Computed values

Compound; Case; Method; Remark; In 3d core-level binding energy shift relative to the In average in the defect-free film [eV]
amorphous InGaZnO4 of low density (4.75 g/cm³); "In atom (with a share of the trapped electrons; neighbours O at 2.08, 2.11, 2.14 and 2.15 Å; nearest metal In at 2.96 Å; 1.88 Å from the defect) at an O vacancy (charge 0; the missing O was bonded to 3 In; nearest metals In at 1.7 Å, In at 1.9 Å, In at 2.0 Å, Zn at 3.1 Å and Zn at 3.4 Å)"; LAK ΔSCF on r²SCAN geometries; "not checked against measurements; a learned potential made the glass"; -0.50